## UAgP in P63/mmc
PBE results
density ρ: 10.39 g/cm^3
ΔE vs. competing phases: 537 meV atom⁻¹
cohesive energy Ec: 4.22 eV/atom
Fermi-level density of states: 2.18 per eV per atom

## LiYPtGe in F-43m, No. 216
PBE results
density ρ: 8.63 g/cm^3
ΔE vs. competing phases: 68 meV atom⁻¹
cohesive energy Ec: 4.60 eV/atom

## BeHfN2 in P21/c
r2SCAN results
density ρ: 9.11 g/cm^3
ΔE vs. competing phases: 104 meV atom⁻¹
cohesive energy Ec: 6.43 eV/atom

## NaNiRuO4 in Pm, No. 6
r²SCAN+U results
density ρ: 4.90 g/cm^3
ΔE vs. competing phases: 56 meV atom⁻¹
Fermi-level density of states: 0.10 per eV per atom

## LaTc3Si2 in P6/mmm
r2SCAN results
density ρ: 7.82 g/cm^3
cohesive energy Ec: 5.74 eV/atom
Fermi-level density of states: 1.03 per eV per atom

## Cs3VSe4 in I-43m, No. 217
r2SCAN results
density ρ: 3.98 g/cm^3
cohesive energy Ec: 3.36 eV/atom

## AuP2 in C2/c, No. 15
r2SCAN results
density ρ: 7.69 g/cm^3
ΔE vs. competing phases: 56 meV atom⁻¹
cohesive energy Ec: 3.48 eV/atom
Fermi-level density of states: 0.39 per eV per atom

## Sc2CdAl in Fm-3m
r2SCAN results
density ρ: 4.61 g/cm^3
cohesive energy Ec: 3.57 eV/atom
Fermi-level density of states: 0.74 per eV per atom

## ZrSe4 in Cmmm, No. 65
HSE06+D3 results
density ρ: 6.26 g/cm^3
ΔE vs. competing phases: 468 meV atom⁻¹

## Ni3Sn-type ZrNi3
r2SCAN results
density ρ: 8.65 g/cm^3
ΔE vs. competing phases: -35 meV atom⁻¹
cohesive energy Ec: 5.35 eV/atom
Fermi-level density of states: 0.33 per eV per atom
experimental value: density 8.3 g/cm³

## Ru2Rh3 in P-3m1, No. 164
r2SCAN results
density ρ: 12.43 g/cm^3
ΔE vs. competing phases: 0 meV atom⁻¹
cohesive energy Ec: 5.78 eV/atom
Fermi-level density of states: 1.00 per eV per atom

## Ta6SnSi2 in I4/mcm, No. 140
r2SCAN results
density ρ: 13.53 g/cm^3
ΔE vs. competing phases: 141 meV atom⁻¹
cohesive energy Ec: 7.00 eV/atom
Fermi-level density of states: 0.57 per eV per atom